- chalcopyrite CdGeAs2 (110), 12.6 Å thick: DFT (PBEsol) E_surf 0.57 J m-2
- orthorhombic Nb2SC (010) (space group Imm2), 6.4 Å thick: DFT (PBE) E_surf 1.73 J m-2